Calculated properties

Formula; Space group; Functional; Calculated energy band gap [eV]
monoclinic ordered Si₀.₂₅Ge₀.₇₅O₂; C2; PBE0; 6.47